Formula; Space group; Functional; Remark; Energy of mixing ΔE_mix (reference states: Cu2CdSnSe4 and Ag2CdSnSe4, both in space group I-42m) [meV/atom]
Ag3 Cd2 Cu1 Se8 Sn2; C2, #5; DFT-HSE06; doubtful: it includes the strain energy of another functional's geometry; 3.506
Ag1 Cd1 Cu1 Se4 Sn1; C2, #5; PET-OMat-S (machine-learned potential); -; -0.891